Computed values

TiN(001)/HfO₂(010)/TiN(001) heterostructure with HfO₂ in the monoclinic phase, interstitial O (4.1 Å into the monoclinic HfO2(010) from the electrode's outer plane; nearest its centre are O at 0.0 Å, Hf at 1.9 Å and Hf at 2.0 Å) in a stack by PBEsol on r²SCAN geometries (remark: atoms' shifts narrowly missed their lab check; one small model of the interface; the stack has a lower, rebuilt form; includes a wider rearrangement of the stack; atoms move off their sites) => initial-state Hf 4f core-level shift (CLS) in binding energy due to the defect for a single atom at 3.5 Å from its centre (lower in value of 2 inequivalent sites there) -0.56 eV, change in Hf 4f binding energy on introducing the defect (initial-state model, single atom, higher in value of 2 kinds of site 3.5 Å from the defect centre) -0.07 eV, initial-state O 1s core-level shift (CLS) in binding energy due to the defect for a single atom at 3.7 Å from its centre (lower in value of 2 inequivalent sites there) -0.47 eV, change in O 1s binding energy on introducing the defect (initial-state model, single atom, higher in value of 2 kinds of site 3.7 Å from the defect centre) -0.13 eV